First-principles data

According to r²SCAN, TiAu3 (space group Pmmn) has a mass density of 15.66 g/cm3, a mean nearest-neighbour (NN) spacing of 2.794 Å, an a-axis length of 4.733 Å, a b lattice parameter of 5.906 Å, a cell length c of 4.846 Å and an average of the 12 shortest interatomic distances from the Au site of 2.886 Å.

According to PBEsol, Mn2Nb2Cr3Ru (space group Pmmm) (remark: doubtful) has a mass density of 8.644 g/cm3, a mean nearest-neighbour (NN) spacing of 2.553 Å, an a-axis length of 3.020 Å, a b lattice parameter of 4.193 Å, a cell length c of 8.384 Å and an average of the 14 shortest interatomic distances from the Nb site of 2.755 Å.

At the r²SCAN level, AuRh7 (space group Fm-3m) (uniaxial strain ∥ [110]: -2.4%) shows a mass density of 13.58 g/cm3, a mean nearest-neighbour (NN) spacing of 2.651 Å, a shortest Rh–neighbor distance in the first coordination shell of 2.651 Å, a maximum first-shell bond length around rhodium of 2.723 Å and an average transverse strain of 0.681 %.

According to r²SCAN, PtCuGaIn (space group F-43m) has a mass density of 11.64 g/cm3, a mean nearest-neighbour (NN) spacing of 2.738 Å, an a-axis length of 6.323 Å and an average of the 8 shortest interatomic distances from the In site of 2.738 Å.

According to r²SCAN, Mn2Hg2S3Te (space group Pmmm) (remark: not the ground state) has a mass density of 7.035 g/cm3, a mean nearest-neighbour (NN) spacing of 2.706 Å, an a-axis length of 3.869 Å, a b lattice parameter of 5.757 Å, a cell length c of 7.788 Å and an average of the 6 shortest interatomic distances from the Mn site of 2.789 Å.

According to r²SCAN+D3(BJ), Ti4PtSe10 (space group P-3m1) has a mass density of 5.950 g/cm3, a mean nearest-neighbour (NN) spacing of 2.542 Å, an a-axis length of 3.581 Å, a cell length c of 29.56 Å and an average of the 6 shortest interatomic distances from the Pt site of 2.485 Å.

According to r²SCAN, BAl4P4As (space group I-4) has a mass density of 2.800 g/cm3, a mean nearest-neighbour (NN) spacing of 2.204 Å, an a-axis length of 8.399 Å, a cell length c of 5.339 Å and an average of the 4 shortest interatomic distances from the B site of 2.027 Å.

According to r²SCAN+D3(BJ), ZnGa2HfO6 (space group P-6m2) has a mass density of 6.948 g/cm3, a mean nearest-neighbour (NN) spacing of 1.968 Å, an a-axis length of 3.311 Å, a cell length c of 12.06 Å and an average of the 5 shortest interatomic distances from the Hf site of 1.953 Å.

At the r²SCAN level, Pb7Se6Te (space group C2/m) shows a mass density of 8.056 g/cm3, a mean nearest-neighbour (NN) spacing of 3.091 Å, an a-axis length of 19.20 Å, a b lattice parameter of 4.405 Å, a cell length c of 10.78 Å and a lattice parameter β (conventional cell) of 112.0 degrees.

According to r²SCAN, MoRuIrO6 (space group P-3m1) (P-3m1 ordering, 33% unlike pairs) (remark: not the ground state) has a mass density of 9.185 g/cm3, a mean nearest-neighbour (NN) spacing of 2.085 Å, an a-axis length of 3.488 Å and a cell length c of 16.65 Å.

At the r²SCAN level, CoNi2In4 (space group R-3m) shows a mass density of 8.018 g/cm3, a mean nearest-neighbour (NN) spacing of 2.534 Å, an a-axis length of 4.282 Å, a cell length c of 24.87 Å and an avg. 1NN shell distance (In site) of 2.785 Å.

According to r²SCAN, Mo4Fe (space group I4/m) has a mass density of 9.706 g/cm3, a mean nearest-neighbour (NN) spacing of 2.664 Å, an a-axis length of 6.922 Å, a cell length c of 3.139 Å and an average of the 14 shortest interatomic distances from the Mo site of 2.873 Å.

At the r²SCAN level, VHf2TaSi4 (space group Pmmm) shows a mass density of 9.244 g/cm3, a mean nearest-neighbour (NN) spacing of 2.588 Å, an a-axis length of 3.650 Å, a b lattice parameter of 4.580 Å, a cell length c of 7.534 Å and an average of the 4 shortest interatomic distances from the V site of 2.530 Å.

According to r²SCAN+D3(BJ), HfSnS3Se (space group Cm) has a mass density of 5.519 g/cm3, a mean nearest-neighbour (NN) spacing of 2.557 Å, an a-axis length of 13.63 Å, a b lattice parameter of 3.667 Å, a cell length c of 6.410 Å and a lattice parameter β (conventional cell) of 117.5 degrees.

At the r²SCAN level, InAl4N2As3 (space group R3m) shows a mass density of 4.261 g/cm3, a mean nearest-neighbour (NN) spacing of 2.144 Å, an a-axis length of 3.739 Å, a cell length c of 45.92 Å and an average of the 4 shortest interatomic distances from the As site of 2.399 Å.

At the HSE06 level, La4ScGa3O12 (space group P-1) shows a mass density of 6.834 g/cm3, a mean nearest-neighbour (NN) spacing of 2.067 Å, an a-axis length of 5.545 Å, a b lattice parameter of 5.583 Å, a cell length c of 7.863 Å and an average of the 6 shortest interatomic distances from the Sc site of 2.070 Å.

According to r²SCAN, TiCoPtAl (space group P4_222) has a mass density of 9.964 g/cm3, a mean nearest-neighbour (NN) spacing of 2.580 Å, an a-axis length of 6.231 Å, a cell length c of 5.646 Å and an average of the 14 shortest interatomic distances from the Pt site of 2.790 Å.

According to r²SCAN+rVV10, ordered NiBr0.5Cl1.5 (space group P-1) (P-1 ordering, 43% unlike pairs) has a mass density of 3.976 g/cm3, a mean nearest-neighbour (NN) spacing of 2.212 Å, an a-axis length of 6.661 Å, a b lattice parameter of 6.759 Å and a cell length c of 7.117 Å.

According to r²SCAN, chromium orthovanadate (space group Cmmm) has a mass density of 4.787 g/cm3, a mean nearest-neighbour (NN) spacing of 1.892 Å, an a-axis length of 6.302 Å, a b lattice parameter of 6.393 Å, a cell length c of 2.875 Å and an average of the 6 shortest interatomic distances from the Cr site of 1.932 Å.

According to PBEsol, Fe14MnCo (space group I4/mmm) has a mass density of 8.556 g/cm3, a mean nearest-neighbour (NN) spacing of 2.413 Å, an a-axis length of 5.580 Å, a cell length c of 11.17 Å and an average of the 8 shortest interatomic distances from the Mn site of 2.411 Å.

At the r²SCAN level, La3Sn4Ge2 (space group C2/m) shows a mass density of 6.837 g/cm3, a mean nearest-neighbour (NN) spacing of 2.946 Å, an a-axis length of 12.51 Å, a b lattice parameter of 4.251 Å, a cell length c of 11.04 Å and a lattice parameter β (conventional cell) of 120.9 degrees.

At the HSE06 level, Ba2Ca2AsBiS (space group I4mm) shows a mass density of 4.634 g/cm3, a mean nearest-neighbour (NN) spacing of 2.989 Å, an a-axis length of 5.207 Å, a cell length c of 17.73 Å and an average of the 9 shortest interatomic distances from the As site of 3.555 Å.

At the r²SCAN level, Fe3Pt2Ni (space group P3m1) shows a mass density of 12.89 g/cm3, a mean nearest-neighbour (NN) spacing of 2.583 Å, an a-axis length of 2.688 Å, a cell length c of 12.70 Å and an average of the 12 shortest interatomic distances from the Fe site of 2.647 Å.

According to HSE06, Mg2TiSiN4 (space group Pm) has a mass density of 3.287 g/cm3 and a mean nearest-neighbour (NN) spacing of 1.866 Å.